| formula | space group | system | functional | remark | result |
|---|---|---|---|---|---|
| hexagonal InSnSb | P6_3mc, No. 186 | -1.2% uniaxial strain along [0001] | DFT-PBEsol | - | E_strain 0.410 meV atom⁻¹; σ_uniaxial (tensile > 0) -0.403 GPa |
| HgMg3Se3Te | P3m1 | +2.4% biaxial strain in the (11-20) plane, other dimensions held | vdW-DF-cx | - | calculated E_gap 0.35 eV |
| triclinic NiSe6Br2 | P-1, No. 2 | - | SCAN | - | calculated E_gap 0.84 eV |
| trigonal AgNi2InSb | P3m1, No. 156 | - | DFT-PBEsol | without LO-TO splitting | highest phonon wavenumber at q = 0 (without LO–TO splitting) 241 1/cm |
| orthorhombic LaYCu2Al6 | Amm2, No. 38 | on the lattice of LaYCu2In6 | DFT (r2SCAN) | - | lowest zone-center optical phonon frequency (negative if imaginary) 46.48 1/cm |
| trigonal HfTi2Ga3 | P-3m1, No. 164 | - | PET-OMat-S (machine-learned potential) | - | volume per atom 17.0 A^3/atom |
| CoNi2Ag | R-3m | - | PBEsol+DMFT | - | maximum long-time d-shell magnetic moment in the paramagnetic phase 1.279 μ_B; instantaneous d-shell moment (maximum over sites) 1.757 μ_B; effective mass enhancement 3.007 |
| monoclinic Na2HgSnSSe3 | Cm, No. 8 | - | DFT (r2SCAN) | - | cell parameter a 8.328 Å; b-axis lattice constant 8.452 Å; unit-cell parameter c 7.853 Å; calculated density 4.426 g/cm^3; average nearest-neighbor distance 2.565 Å; lattice parameter β (conventional cell) 120.6 deg |